| formula | symmetry | case | theory | result |
|---|---|---|---|---|
| Ta4NbC5 | I4/m | (001) surface, 8.9 Å film | r²SCAN | WF 3.4 eV |
| ZrPbO4 | I41md | - | MACE-MPA-0+D3(BJ) (machine-learned potential) | bulk modulus B 156 GPa |
| scheelite-type SrMoO4 | I41/a | substitutional Ag impurity at the Sr site, 1 in 4 | mBJ | total spin moment m_s of the cell 1 Bohr magnetons; maximum local spin moment 0.541 Bohr magnetons |
| Rb2NiSb2 | Cmcm | - | HSE06 | calculated minimum direct band gap 1.445 eV |